DFT results

According to r2SCAN+rVV10, the (02-21) facet of Sb3AsO6 in R-3m has a surface energy σ of 0.26 J/m². At the DFT (PBEsol) level, LaPr4Ga in P-3m1 shows a min ω_opt(Γ) of 26 cm-1, a maximum zone-center phonon frequency without the nonanalytic correction of 173 cm-1 and a La vibrational wavenumber (in phase with its own images) of 48 cm-1.